## CoGe (P63/mmc), started as wurtzite
RPA@r2SCAN results
total energy with respect to the C2/m structure: 526.6 meV per atom

## PbAs (P-3m1)
vdW-DF-cx results
remark: doubtful: it includes the strain energy of another functional's geometry
total energy with respect to the C2/m structure: 119.6 meV per atom

## GaSb2Se (C2/m), started as P-1
r2SCAN results
remark: doubtful: it relaxed to a cell whose proportions differ from the given one's by over 8%
total energy with respect to the C2/m structure: 0.36 meV per atom

## CoRh (R-3m, rhombohedral)
vdW-DF-cx results
remark: doubtful: it includes the strain energy of another functional's geometry
total energy with respect to the C2/m structure: 16.42 meV per atom

## rhombohedral BiBaO3
MACE-MPA-0 (machine-learned potential) results
total energy with respect to the C2/m structure: -0.27 meV per atom

## stishovite (SiO2)
r2SCAN+D3(BJ) results
remark: doubtful: it includes the strain energy of another functional's geometry
total energy with respect to the C2/m structure: -57.88 meV per atom

## NbTe2 (Pa-3)
optB88-vdW results
remark: doubtful: it includes the strain energy of another functional's geometry
total energy with respect to the C2/m structure: 388.6 meV per atom

## O (Cmme, orthorhombic)
RPA@r2SCAN results
remark: doubtful: it includes the strain energy of another functional's geometry
total energy with respect to the C2/m structure: 207.0 meV per atom

## RhCu5 (Amm2)
LDA (VWN) results
remark: doubtful: it includes the strain energy of another functional's geometry
total energy with respect to the C2/m structure: 20.43 meV per atom

## wurtzite InSb (P6_3mc, hexagonal)
r2SCAN results
total energy with respect to the C2/m structure: -370.5 meV per atom

## AsS2 (P-3m1, trigonal)
PET-OMat-S (machine-learned potential) results
remark: doubtful: it includes the strain energy of another functional's geometry
total energy with respect to the C2/m structure: 82.44 meV per atom

## NiGe2 (I4/mmm, tetragonal)
RPA@r2SCAN results
total energy with respect to the C2/m structure: 280.1 meV per atom

## NaSbS2 (P4/mmm, tetragonal)
PBEsol results
total energy with respect to the C2/m structure: 88.84 meV per atom

## MoAl (R-3m, rhombohedral)
RPA@r2SCAN results
total energy with respect to the C2/m structure: 129.4 meV per atom